r²SCAN+rVV10 run on hexagonal MnMoSe4 (manganese molybdenum selenide) [P-6m2], at a temperature of 600 K finished: wavenumber below which modes carry 50% of the heat in a polycrystal with 100 nm grains = 72 cm⁻¹, wavenumber below which modes carry 90% of the heat in a polycrystal with 100 nm grains = 126 cm⁻¹
r2SCAN run on orthorhombic Sr2ScAlS5 (strontium scandium aluminum sulfide) [Cmc21], at a temperature of 600 K finished: wavenumber below which modes carry 50% of the heat in a polycrystal with 100 nm grains = 64 cm⁻¹, wavenumber below which modes carry 90% of the heat in a polycrystal with 100 nm grains = 220 cm⁻¹
r2SCAN run on orthorhombic HoPS [Pnma], at a temperature of 300 K finished: wavenumber below which modes carry 50% of the heat in a polycrystal with 100 nm grains = 80 cm⁻¹, wavenumber below which modes carry 90% of the heat in a polycrystal with 100 nm grains = 193 cm⁻¹
r²SCAN+rVV10 run on SrCaZnSbAs [Cmc21], at 300 K finished: wavenumber below which modes carry 50% of the heat in a polycrystal with 100 nm grains = 51 cm⁻¹, wavenumber below which modes carry 90% of the heat in a polycrystal with 100 nm grains = 151 cm⁻¹